Simulation summary

## Ag1 La1 Se3 Sr1 [Cmcm]
BEEF-vdW results
effective mass of electrons: 1.27 m0

## Hg1 Na2 S2 Se2 Sn1 [C2]
N12 results
effective mass of electrons: 0.26 m0

## ordered Mg0.5Cd0.25Zn0.25Se0.25S0.75 [Cm]
PBEsol results
effective mass of electrons: 0.19 m0

## F4 La1 Lu3 S4 [Imm2]
r2SCAN results
effective mass of electrons: 0.43 m0

## P3 Rb1 Zn4 [R-3m]
r2SCAN results
effective mass of electrons: 0.30 m0

## SrZn2Cl6 [C2/m]
PBEsol results
effective mass of electrons: 0.51 m0

## trilithium bismuthide [Immm]
LDA results
remark: doubtful
effective mass of electrons: 0.36 m0

## Hg1 Se3 Zn2 [Cc]
LDA results
effective mass of electrons: 0.04 m0

## SrB2Se4 [Cccm]
TASK results
effective mass of electrons: 0.52 m0

## Cs2RbK3TeS2Se3 [P1]
PBEsol results
effective mass of electrons: 0.39 m0

## ordered CsAlSe0.5S1.5 [Pm]
PBEsol results
effective mass of electrons: 0.36 m0

## Cl6 Pb1 Rb1 Sb1 [P312]
PBEsol results
effective mass of electrons: 0.75 m0

## Lu4 O9 Sr3 [R3]
PBEsol results
effective mass of electrons: 0.39 m0

## Cd2 Cu1 Ga1 Te4 [I-4]
PBEsol results
effective mass of electrons: 0.03 m0

## K2 Na1 O9 Ta3 [P-3m1]
MN15-L results
effective mass of electrons: 0.42 m0

## Br2 Cl4 Hf1 Rb2 [I4/mmm]
GAM results
remark: doubtful
effective mass of electrons: 1.86 m0

## Ca2 La1 O6 Ta1 [C2/m]
MGGAC results
effective mass of electrons: 0.83 m0

## ordered Zr0.25Ti0.75S2 [R-3m]
GFN1-xTB (tight binding) results
remark: doubtful: the gap is so narrow that the bands may be inverted
effective mass of electrons: 1.34 m0

## Al2Ga2TeSSe4 [Pm]
LDA results
effective mass of electrons: 0.12 m0

## Ba2 Ca2 O1 P2 [I4/mmm]
PBEsol results
effective mass of electrons: 0.16 m0

## Sr4Zr3PbO12 [Im-3m]
r2SCAN+rVV10 results
effective mass of electrons: 0.37 m0

## ordered Mg0.5Zn0.5GeO3 [R3]
LDA results
effective mass of electrons: 0.29 m0

## Ca1 Se3 Te1 Zn3 [R3m]
r2SCAN results
effective mass of electrons: 0.16 m0

## Al2 Mg1 Se4 [P-42m]
rev-vdW-DF2 results
effective mass of electrons: 0.21 m0

## Fr2 Se3 [Cmc2_1]
rMS-RPBEl results
effective mass of electrons: 0.68 m0

## Mg2SrS3 [P-3m1]
PBEsol results
effective mass of electrons: 0.45 m0

## Br4 Cl1 Cs2 O1 Ta1 [I4mm]
PBEsol results
remark: doubtful
effective mass of electrons: 1.07 m0

## TaAlSeCl4 [C2]
LDA results
remark: doubtful: the gap is so narrow that the bands may be inverted
effective mass of electrons: 1.54 m0

## Mg1 Se2 Sr1 [R-3m]
r2SCAN results
effective mass of electrons: 0.41 m0

## Br2 Cl2 In3 O4 Sc1 [Fmm2]
HSE06+D3(BJ) results
effective mass of electrons: 0.36 m0

## Cs2 Mg1 Sn1 Te4 [I-42m]
r2SCAN results
effective mass of electrons: 0.53 m0

## Al1 As3 B2 In1 P1 [Cm]
M06-SX results
effective mass of electrons: 0.24 m0